{"formula": "L10 PdCd", "xc": "r2SCAN", "width of the hyperbolic energy window [eV]": 0.00, "CIELAB chroma": 6, "CIE L*": 79, "CIE a*": 4, "CIE 1976 colour parameter b*": 5, "minimum plasma energy over polarizations [eV]": 6.33}
{"formula": "rhombohedral zirconium(I) bromide (ZrBr)", "sg": "R-3m", "xc": "r2SCAN+rVV10", "width of the hyperbolic energy window [eV]": 0.00, "CIELAB chroma": 8, "CIE L*": 66, "CIE a*": -1, "CIE 1976 colour parameter b*": -8, "planar-surface α_s [%]": 65}
{"formula": "orthorhombic Au3InSb2", "sg": "Cmcm", "xc": "r2SCAN+rVV10", "width of the hyperbolic energy window [eV]": 0.00, "CIELAB chroma": 6, "CIE L*": 90, "CIE a*": -1, "CIE 1976 colour parameter b*": 6, "minimum plasma energy over polarizations [eV]": 4.77}
{"formula": "tetragonal Ca2Sn5Sb", "sg": "P4/mmm", "xc": "r2SCAN", "width of the hyperbolic energy window [eV]": 0.00, "CIELAB chroma": 4, "CIE L*": 93, "CIE a*": -2, "CIE 1976 colour parameter b*": 4, "minimum plasma energy over polarizations [eV]": 5.39}
{"formula": "tetragonal SrAg2Sn2", "sg": "I4/mmm", "xc": "r2SCAN+rVV10", "width of the hyperbolic energy window [eV]": 0.00, "CIELAB chroma": 8, "CIE L*": 71, "CIE a*": 1, "CIE 1976 colour parameter b*": -8, "minimum plasma energy over polarizations [eV]": 4.90}
{"formula": "HfCuSi", "sg": "Pnma", "xc": "r2SCAN", "width of the hyperbolic energy window [eV]": 0.00, "CIELAB chroma": 4, "CIE L*": 76, "CIE a*": -2, "CIE 1976 colour parameter b*": 4, "minimum plasma energy over polarizations [eV]": 2.99}
{"formula": "cubic MgIrCuSn", "sg": "F-43m", "xc": "r2SCAN+rVV10", "width of the hyperbolic energy window [eV]": 0.00, "CIELAB chroma": 13, "CIE L*": 68, "CIE a*": 0.00, "CIE 1976 colour parameter b*": -13, "minimum plasma energy over polarizations [eV]": 6.84}
{"formula": "tetragonal NaCa2MgPd2Cd4", "sg": "P4/mbm", "xc": "r2SCAN", "width of the hyperbolic energy window [eV]": 0.00, "CIELAB chroma": 12, "CIE L*": 91, "CIE a*": -2, "CIE 1976 colour parameter b*": 12, "minimum plasma energy over polarizations [eV]": 4.38}
{"formula": "trigonal zirconium(I) chloride (ZrCl)", "sg": "P-3m1", "xc": "r2SCAN+rVV10", "width of the hyperbolic energy window [eV]": 0.11, "CIELAB chroma": 19, "CIE L*": 75, "CIE a*": -10, "CIE 1976 colour parameter b*": 16, "minimum plasma energy over polarizations [eV]": 0.15}
{"formula": "trigonal Sr3Ni6Zn2Ge", "sg": "P-3m1", "xc": "r2SCAN", "width of the hyperbolic energy window [eV]": 0.16, "CIELAB chroma": 3, "CIE L*": 75, "CIE a*": -1, "CIE 1976 colour parameter b*": -3, "minimum plasma energy over polarizations [eV]": 1.19}
{"formula": "tetragonal Mg2HgIn", "sg": "I4/mmm", "xc": "r2SCAN", "width of the hyperbolic energy window [eV]": 0.00, "CIELAB chroma": 6, "CIE L*": 89, "CIE a*": 5, "CIE 1976 colour parameter b*": -3, "minimum plasma energy over polarizations [eV]": 9.56}
{"formula": "hexagonal YZn5", "sg": "P6/mmm", "xc": "r2SCAN", "width of the hyperbolic energy window [eV]": 0.00, "CIELAB chroma": 1, "CIE L*": 79, "CIE a*": -1, "CIE 1976 colour parameter b*": 0.00, "minimum plasma energy over polarizations [eV]": 5.11}
{"formula": "orthorhombic HfZrIr", "sg": "Fmmm", "xc": "r2SCAN+rVV10", "width of the hyperbolic energy window [eV]": 0.00, "CIELAB chroma": 2, "CIE L*": 77, "CIE a*": 1, "CIE 1976 colour parameter b*": -1, "minimum plasma energy over polarizations [eV]": 3.14}
{"formula": "Li2Ni3Si4", "sg": "P-3m1", "xc": "r2SCAN", "width of the hyperbolic energy window [eV]": 0.00, "CIELAB chroma": 17, "CIE L*": 79, "CIE a*": 4, "CIE 1976 colour parameter b*": 16, "minimum plasma energy over polarizations [eV]": 4.00}
{"formula": "hexagonal Mo5N6", "sg": "P63/mcm", "xc": "r2SCAN", "width of the hyperbolic energy window [eV]": 0.00, "CIELAB chroma": 3, "CIE L*": 74, "CIE a*": 3, "CIE 1976 colour parameter b*": 0.00, "planar-surface α_s [%]": 52}
{"formula": "rhombohedral Lu2In3Sn3", "sg": "R-3m", "xc": "r2SCAN+rVV10", "width of the hyperbolic energy window [eV]": 0.00, "CIELAB chroma": 3, "CIE L*": 88, "CIE a*": 2, "CIE 1976 colour parameter b*": 3, "minimum plasma energy over polarizations [eV]": 6.76}